Simulation summary

1. zincblende GeSi: DFT (r2SCAN) density 3.92 g/cm³, energy above competing phases 13 meV/atom, cohesive energy 4.26 eV/atom